Simulation summary

[HSE06 hybrid DFT] Y2CuGa (Fm-3m): DOS within ~0.2 eV of E_F = 0.511 states/eV per atom, mean magnitude of the group velocity on the Fermi surface = 3.763 10⁵ m/s, G_VRH = 42.29 GPa, VRH Young's modulus = 105.5 GPa, elastic stiffness c11 = 117.5 GPa, elastic stiffness c12 = 45.92 GPa
[optPBE-vdW] SrRh2B2N (I4/mmm, No. 139), at p = 5 GPa: DOS within ~0.2 eV of E_F = 0.250 states/eV per atom
[r2SCAN meta-GGA] MnHfN2 (P3m1, No. 156), at the lattice parameters of ZnHfN2: DOS within ~0.2 eV of E_F = 0.138 states/eV per atom, spin polarisation near the Fermi level = 44.94 %, maximum local spin moment = 3.921 μB
[HSE06 hybrid DFT] RhPt2Zn3 (P4/mmm, No. 123): DOS within ~0.2 eV of E_F = 0.145 states/eV per atom